elementary step CH3N(CH2)CH3* + O* → CH3N(CH2)CH2* + OH* on Mo(110)
functional: rev-vdW-DF2
stretched C-H bond length in the TS geometry (bond breaking): 1.50 Å
TS H···O distance (bond formation): 1.20 Å
modulus of the imaginary harmonic frequency of the transition structure on a rigid slab: 1222 cm^-1
q_ads(TS), net Bader charge: -1.49 e
ZPE correction to the forward barrier: -0.14 eV

elementary step CH3C(C)CH3* + O* → CH3C(C)CH2* + OH* on Ru(0001)
functional: rev-vdW-DF2
stretched C-H bond length in the TS geometry (bond breaking): 1.44 Å
TS H···O distance (bond formation): 1.19 Å
modulus of the imaginary harmonic frequency of the transition structure on a rigid slab: 1206 cm^-1
q_ads(TS), net Bader charge: -1.03 e
ZPE correction to the forward barrier: -0.12 eV

reaction Rh(acac)(CO)2* + O* → Rh(CH3C(O)CHC(CH2)O)(CO)2* + OH* on Rh(111), acac: acetylacetonate
functional: rev-vdW-DF2
remark: the barrier may be too low, as DFT didn't follow the whole path
stretched C-H bond length in the TS geometry (bond breaking): 1.48 Å
TS H···O distance (bond formation): 1.14 Å
modulus of the imaginary harmonic frequency of the transition structure on a rigid slab: 882 cm^-1
q_ads(TS), net Bader charge: -1.06 e
ZPE correction to the forward barrier: -0.13 eV

elementary step CHCHCHCHC(C)O* + O* → CCHCHCHC(C)O* + OH* on Ir(211)
functional: rev-vdW-DF2
remark: a much lower path may exist
stretched C-H bond length in the TS geometry (bond breaking): 1.43 Å
TS H···O distance (bond formation): 1.19 Å
modulus of the imaginary harmonic frequency of the transition structure on a rigid slab: 1348 cm^-1
q_ads(TS), net Bader charge: -1.31 e
ZPE correction to the forward barrier: -0.14 eV